{"formula": "initially bare Cu(111), after adsorbing 13.7 Cl per nm²", "case": "0.66 nm² cell", "xc": "r²SCAN+rVV10", "remark": "a rebuilt layer, which a real surface needn't reach; from a provisional projection", "average ICOHP between added Cl and its bonded Cu neighbors (3 in all, at least one more than 0.6 Å above it) [eV]": -1.37, "average ICOBI(Cl–Cu) (added Cl bound to 3 Cu, one or more of which sit over 0.6 Å above it)": 0.18}
{"formula": "fifth transition state in the aqueous cleavage of the Si-N bond of Si(NH2)3-N(SiH3)2 (a cluster model of silicon nitride) by water (helped by H3PO4)", "case": "3 further explicit waters, etchant at 1 mol/L, associative path; at this point: H transfer", "xc": "ωB97M-V/SMD//B3LYP-D4", "Si-N Wiberg bond order (bond to the leaving group)": 0.53, "partial charge on the central Si from IAO population analysis [e]": 1.71, "intrinsic atomic orbital (IAO) charge of the departing nitrogen [e]": -1.21}
{"formula": "single Y atom on free-standing 1H-MoS2 monolayer with a double O_S substitution at one S column", "xc": "HSE06+rVV10 on r²SCAN+rVV10 geometries", "remark": "not checked against measurements", "through-sheet diffusion barrier from where the atom lands [eV]": 3.53}
{"formula": "amorphous AlN", "case": "reaction Al-N + HCl → Al-Cl + H-N of one molecule with one Al-N bond, at one 1.9 Å bond picked as typical, with the attacked Al bonded to 4 N, and the leaving N to 4 Al at angles of 112°, 116° and 121° to the bond", "xc": "PBE0-D3(BJ) on r²SCAN+rVV10 geometries", "remark": "the same calculation in r2SCAN+rVV10 missed its lab check on reaction energies; a learned potential made the glass; other bonds change too; the search is unsure in glasses with a metal; the molecule falls apart with no barrier; the attacked bond doesn't fully break", "ΔE_rxn (vs. free molecule + empty glass, negative = favourable) [eV]": 2.06}
{"formula": "polar orthorhombic hafnium(IV) oxide", "sg": "Pca21, no. 29", "case": "Al at the Hf position (AlHf)", "xc": "r²SCAN with HSE06 band edges", "remark": "such peaks were too low in GaN; this method missed its lab check on levels", "emission peak energy for radiative electron capture in charge state 0 [eV]": 3.78}
{"formula": "Mo(110) slab with a p(2×1) array of O adatoms in threefold-coordinated hollows (½ monolayer)", "case": "Cl atom (bonded to 3 Mo of the surface; one of 2 alike) of reacted Si2Cl6 (split into Cl4Si2 (on O) and 2 × Cl (on Mo)), coverage 0.89 per nm²", "xc": "r²SCAN ΔSCF on r²SCAN+rVV10 geometries", "remark": "its lab check passed, but had no case like this; other products may be lower", "EB(Cl 2p3/2) (EF = 0, calibrated to one experimental line) [eV]": 198.84}
{"formula": "the reaction SiH2OH* → SiH2* + OH* on Si-terminated tetragonal WSi2(112)", "xc": "rev-vdW-DF2", "dTS(O-Si), breaking bond [Å]": 2.31, "magnitude of the imaginary frequency at the transition state in the rigid-slab approximation [cm-1]": 108, "transition-state net Bader charge of the adsorbate [e]": -0.61, "zero-point energy contribution to the forward activation barrier [eV]": -0.03}
{"formula": "amorphous HfO2 and amorphous SiO2 between TiN(001) electrodes with 1.7 more O per nm²", "case": "N atom (bonded to 6 Ti at 2.00 to 2.21 Å; bonded to the added Ti; in the electrode's outer plane against the amorphous HfO2) at Ti on Hf's site (2.1 Å into the amorphous HfO2 from the electrode's outer plane) in a stack", "xc": "PBEsol ΔSCF on r²SCAN geometries", "remark": "atoms' shifts narrowly missed their lab check; one small model of the interface; includes a wider rearrangement of the stack", "defect-induced shift in the N 1s binding energy of the same atom [eV]": 0.47, "N 1s ΔBE, initial-state part (with defect minus without, same atom) [eV]": 0.37, "final-state contribution to the N 1s core-level shift relative to the same atom without the defect [eV]": 0.10}
{"formula": "one extra In atom in amorphous SiC:H containing 42% H", "case": "Fermi level at mid-gap", "xc": "PBEsol on r²SCAN geometries", "remark": "not checked against measurements; the glass is a bond-switching model; no lower charge was tried", "minimum-energy charge state q [e]": 1}
{"formula": "amorphous ternary oxide containing indium and zinc in a mole ratio of 1 to 1", "case": "O atom (neighbours Zn at 2.00 Å (which has 4 O), Zn at 2.06 Å (4 O), In at 2.16 Å (6 O), In at 2.32 Å (5 O)), defect-free, quenched sample 2, 1 eV broadening, energy scale calibrated to ZnO's measured peak", "xc": "r²SCAN with a full core hole", "remark": "not checked against measurements; a learned potential made the glass", "oxygen K-edge photoabsorption cross section at peak 1 of 3 [Mb]": 0.98, "oxygen K-edge photoabsorption cross section at peak 2 of 3 [Mb]": 1.06, "O K-edge XANES peak cross-section (peak 3 of 3) [Mb]": 0.59}
{"formula": "4H-carborundum", "case": "C-on-Si antisite neighboring a Si vacancy (CSi–VSi), 4H polytype, charge -1, spin 3/2, on the hexagonal site of Si and the quasi-cubic site of Si, about Cs symmetry, nucleus: Si with 4 C at 1.84 to 1.93 Å, 3.52 Å from the atom with the most spin, mean of 2 alike", "xc": "HSE06", "Voronoi spin population of the atom [electrons]": 0.012, "spin-up minus spin-down s occupation in the atom's PAW sphere [electrons]": -0.003, "site-projected net spin of p character (PAW sphere) [electrons]": -0.005, "integrated d spin density inside the atomic PAW sphere [electrons]": 0.010}
{"formula": "W(CH3)6* on W(110)", "xc": "optB88-vdW//rev-vdW-DF2", "remark": "the same calculation in rev-vdW-DF2 missed its lab check on binding energies", "harmonic Gibbs free energy of adsorption at 10 Pa and 200 °C [eV]": 0.32, "harmonic Gibbs free energy of adsorption at 10 Pa and 300 °C [eV]": 0.57, "harmonic Gibbs free energy of adsorption at 10 Pa and 400 °C [eV]": 0.82}
{"formula": "gas-phase reaction Sn(OiPr)2 → Sn(OH)(OiPr) + propene", "xc": "ωB97M-V//PBE0-D3(BJ)", "remark": "not checked against measurements", "one-step enthalpic barrier at 298 K [kJ mol⁻¹]": 255.3, "one-step free-energy barrier, ΔG‡, at T = 298 K and p = 1 bar [kJ mol⁻¹]": 251, "one-step free-energy barrier, ΔG‡, at T = 500 K and p = 1 bar [kJ mol⁻¹]": 249, "one-step free-energy barrier, ΔG‡, at T = 700 K and p = 1 bar [kJ mol⁻¹]": 246}
{"formula": "Pb2P3O10", "sg": "Cm, no. 8", "case": "r2SCAN structure, axes c < a < b", "xc": "r²SCAN + Boltzmann transport with a constant mean free path", "remark": "this method missed its lab check; so anisotropic that a polycrystal's value can lie far from the mean", "Hall carrier density at 295 K from the absolute value of the average Hall coefficient [×10²² cm⁻³]": 1.22, "μ_Hall/ℓ (T = 295 K, MFP ℓ in nm) [cm2/V·s]": 1.18}
{"formula": "gas-phase dissociative ionization e⁻ + RhCp(CO)(py) → RhCp(CO) + pyridine⁺ + 2 e⁻", "case": "py: pyridine", "xc": "ωB97M-V//ωB97X-D3(BJ)", "remark": "not checked against measurements; a ground state's spin is unsure", "thermochemical onset at 0 K [eV]": 10.56}
{"formula": "low quartz (silicon(IV) oxide)", "case": "Hf at the Si position neighboring an O vacancy (HfSi–VO), charge -1, spin 1/2, about C1 symmetry, nucleus: O with 2 Si at 1.59 to 1.68 Å, 3.87 Å from the atom with the most spin", "xc": "r²SCAN on HSE06 geometries", "remark": "a lower, rearranged state exists; in a test radical the isotropic part was over 25% off the all-electron value", "¹⁷O isotropic hyperfine coupling constant [MHz]": -10.8, "¹⁷O anisotropic hfi parameter (A∥ − a)/2 [MHz]": -2.91}
{"formula": "initially adsorbate-free p(2×2) asymmetric-dimer Si(100) slab with Cl added at an areal density of 10.2 nm⁻²", "case": "one impact of a neutral 25 eV Ar atom, incident along the normal, aimed at a point 0.1 Å from the middle of the widest gap between the top atoms, on a line that passes 0.29 Å from Cl 1.1 Å below the top and 0.60 Å from Si 3.0 Å below the top, slab at 0 K, depths below the host's highest atom, negative above it", "xc": "r²SCAN molecular dynamics", "remark": "one trajectory, not a mean", "total kinetic energy of the slab atoms after 350.9 fs [eV]": 6.64, "total kinetic energy of the slab atoms after 434.9 fs [eV]": 6.60}
{"formula": "GaAs (F-43m) with O replacing 3.12% of the As atoms (6.9×10²⁰ cm⁻³)", "case": "periodic array of neutral dopants, at the undoped r2SCAN lattice, no spin-orbit coupling", "xc": "r²SCAN", "remark": "not checked against measurements; its carriers are neither clearly free nor bound", "calculated mean energy of the in-gap dopant band (VBM = 0) [eV]": 0.86, "calculated lowest energy of the dopant-induced band in the gap, referenced to the top of the valence band [eV]": 0.08, "calculated E_top − E_VBM for the impurity band in the gap [eV]": 1.02, "occupancy of the in-gap impurity band [%]": 50, "O contribution to the impurity band in the band gap [%]": 7, "weight of the in-gap impurity band on the neighbors of O [%]": 33}
{"formula": "Ir(111), with a quarter layer of O in fcc hollows (2×2)", "case": "O atom (bonded to N) of intact adsorbed N2O, coverage 0.98 per nm²", "xc": "RPBE ΔSCF on r²SCAN+rVV10 geometries", "remark": "at best metastable, as a reacted form is lower", "EB(O 1s) (EF = 0, calibrated to one experimental line) [eV]": 533.34}
{"formula": "solid In(C9H19N)(C3HF6O)3 (C9H19N has SMILES CC1(C)CCCC(C)(C)N1, C3HF6O has SMILES [O-]C(C(F)(F)F)C(F)(F)F)", "case": "molecular crystal, space group P21/c, 4 formula units per primitive cell", "xc": "rev-vdW-DF2", "mean In-O bond length [Å]": 2.056, "mean In-N bond length [Å]": 2.227, "smallest intermolecular F–H separation [Å]": 2.30, "intermolecular d_min(F···F) [Å]": 2.78, "intermolecular d_min(H···H) [Å]": 2.43}
{"formula": "Ru (0001), bare", "case": "reaction HfCp(NMe2)3 → C11H22HfN3* + H* (by C-H scission; HfCp(NMe2)3 = (cyclopentadienyl)tris(dimethylamido)hafnium) at a full inhibitor layer of trimethylamine (bound by NMe3 → C3H8N* + ½ H2; 3.2 per nm²), 1.57 nm² cell, gas at 10 Pa", "xc": "transition-state theory on rev-vdW-DF2//r²SCAN+rVV10", "remark": "not checked against measurements; an unconfirmed saddle; the inhibitors move aside, over an unknown barrier; with estimated vibrations", "Arrhenius activation energy of the reaction from the adsorbed state at 250 °C [eV]": 1.31, "log k (base 10, k in s⁻¹) for the surface reaction from the adsorbed state at 250 °C": -4.3, "base-10 logarithm of the reverse rate coefficient in s⁻¹ at 250 °C": 8.8, "log10 of the reaction probability per impingement at T = 250 °C": -17.6}
{"formula": "2×1-reconstructed Si0.5Ge0.5(100) surface, one H per dimer atom, after 3.3 H per square nanometre are replaced by Br", "case": "reaction H(surface) + 1/2 Br2(g) → Br(surface) + 1/2 H2(g), 1.23 nm² cell", "xc": "HSE06//r²SCAN+rVV10", "remark": "r2SCAN+rVV10 missed its lab check on metals; one random arrangement of the alloy", "average reaction energy from zero to this coverage [eV]": -1.26}
{"formula": "gas-phase reaction AlMe2(NEt2) → AlMe2(NHEt) + C2H4", "xc": "r²SCAN-D4//PBE0-D3(BJ)", "remark": "not checked against measurements", "one-step enthalpic barrier at 298 K [kJ mol⁻¹]": 276.9}
{"formula": "bare (111)-oriented rhodium surface", "case": "C atom (bonded to H, C and S, and to Rh of the surface; one of 2 alike) of intact adsorbed thiophene, coverage 1.01 per nm²", "xc": "r²SCAN ΔSCF on r²SCAN+rVV10 geometries", "remark": "its lab check passed, but had no case like this; at best metastable, as a reacted form is lower", "EB(C 1s) (EF = 0, calibrated to one experimental line) [eV]": 284.62}